First-principles data

Crystal	Symmetry	Theory	Result
orthorhombic Rh2GeSb	Pmc2_1, No. 26	r2SCAN	Sb quadrupolar coupling constant C_Q (absolute value) 141 MHz; highest Sb NQR frequency 38.8 MHz
trigonal NiSbAsO6	P-31c, No. 163	r2SCAN+U	Sb quadrupolar coupling constant C_Q (absolute value) 95.4 MHz; highest Sb NQR frequency 28.6 MHz; EFG V_zz (As) 2.05 ×10²¹ V/m²; (V_xx − V_yy)/V_zz at the As site 0.00; As quadrupolar coupling constant C_Q (absolute value) 15.4 MHz; highest As NQR frequency 7.71 MHz
tetragonal Al4GaPt3Sr2	P-4m2, No. 115	r2SCAN	Ga quadrupolar coupling constant C_Q (absolute value) 29.0 MHz; highest Ga NQR frequency 14.5 MHz
orthorhombic Ag5CuMg2	Pbam, No. 55	r2SCAN	Cu quadrupolar coupling constant C_Q (absolute value) 7.32 MHz; highest Cu NQR frequency 3.73 MHz